DFT results

Within HSE06 + spin-orbit coupling, electron transport in MgCdTeSe (space group R3m) is found to have a thermoelectric power (TEP) at 600 K with doping of 1e+18 per cubic centimetre of -354 uV/K, a thermoelectric power (TEP) at 600 K with doping of 1e+19 per cubic centimetre of -170 uV/K and a thermoelectric power (TEP) at 600 K with doping of 1e+20 per cubic centimetre of -54 uV/K.
Within r²SCAN + spin-orbit coupling, electron transport in Sr3ZnSb2O9 (space group P-3m1) is found to have a thermoelectric power (TEP) at 600 K with doping of 1e+18 per cubic centimetre of -402 uV/K, a thermoelectric power (TEP) at 600 K with doping of 1e+19 per cubic centimetre of -212 uV/K and a thermoelectric power (TEP) at 600 K with doping of 1e+20 per cubic centimetre of -70 uV/K.
Within HSE06 + spin-orbit coupling, holes in Ba2TeSe (space group R-3m) is found to have a thermoelectric power (TEP) at 600 K with doping of 1e+18 per cubic centimetre of 564 uV/K, a thermoelectric power (TEP) at 600 K with doping of 1e+19 per cubic centimetre of 369 uV/K, a thermoelectric power (TEP) at 600 K with doping of 1e+20 per cubic centimetre of 200 uV/K and a thermoelectric power (TEP) at 600 K with doping of 1e+21 per cubic centimetre of 91 uV/K.
Within HSE06 + spin-orbit coupling, electrons in LiMgAsO4 (space group Pnma) is found to have a thermoelectric power (TEP) at 600 K with doping of 1e+18 per cubic centimetre of -493 uV/K, a thermoelectric power (TEP) at 600 K with doping of 1e+19 per cubic centimetre of -298 uV/K and a thermoelectric power (TEP) at 600 K with doping of 1e+20 per cubic centimetre of -125 uV/K.
Within r²SCAN + spin-orbit coupling, holes in ZrS3 (space group P21/m) is found to have a thermoelectric power (TEP) at 600 K with doping of 1e+18 per cubic centimetre of 722 uV/K, a thermoelectric power (TEP) at 600 K with doping of 1e+19 per cubic centimetre of 525 uV/K, a thermoelectric power (TEP) at 600 K with doping of 1e+20 per cubic centimetre of 330 uV/K and a thermoelectric power (TEP) at 600 K with doping of 1e+21 per cubic centimetre of 154 uV/K.
Within r²SCAN + spin-orbit coupling, holes in Ba3Si4 (space group P42/mnm) (remark: The undoped crystal's own electrons and holes change the coefficient by 10 μV/K or more up to 10¹⁹ per cm³ at 300 K, up to 10²⁰ at 600 K and up to 10²¹ at 900 K, and the second set's often at heavier doping and lower temperature too. Those values, of which some even have their sign reversed, hang on the gap, and on giving electrons and holes the same relaxation time. r2SCAN usually makes a gap too narrow. HSE06 gives these bands a gap of 0.33 eV) is found to have a thermoelectric power (TEP) at 600 K with doping of 1e+18 per cubic centimetre of -92 uV/K, a thermoelectric power (TEP) at 600 K with doping of 1e+19 per cubic centimetre of -77 uV/K, a thermoelectric power (TEP) at 600 K with doping of 1e+20 per cubic centimetre of 85 uV/K and a thermoelectric power (TEP) at 600 K with doping of 1e+21 per cubic centimetre of 115 uV/K.
Electron transport in RuB2 (space group Pmmn) was studied in r²SCAN + spin-orbit coupling (remark: The undoped crystal's own electrons and holes change the coefficient by 10 μV/K or more up to 10²¹ per cm³ at 300 K, up to 10²¹ at 600 K and up to 10²¹ at 900 K, and the second set's often at heavier doping and lower temperature too. Those values hang on the overlap, and on giving electrons and holes the same relaxation time. r2SCAN can close a real gap. HSE06 gives these bands no gap), where its thermoelectric power (TEP) at 600 K with doping of 1e+18 per cubic centimetre equals -1 uV/K, its thermoelectric power (TEP) at 600 K with doping of 1e+19 per cubic centimetre equals -1 uV/K, its thermoelectric power (TEP) at 600 K with doping of 1e+20 per cubic centimetre equals -1 uV/K and its thermoelectric power (TEP) at 600 K with doping of 1e+21 per cubic centimetre equals -4 uV/K.
Within r²SCAN + spin-orbit coupling, electron transport in MgBeTe2 (space group Pmn21) is found to have a thermoelectric power (TEP) at 600 K with doping of 1e+18 per cubic centimetre of -503 uV/K, a thermoelectric power (TEP) at 600 K with doping of 1e+19 per cubic centimetre of -311 uV/K, a thermoelectric power (TEP) at 600 K with doping of 1e+20 per cubic centimetre of -158 uV/K and a thermoelectric power (TEP) at 600 K with doping of 1e+21 per cubic centimetre of -59 uV/K.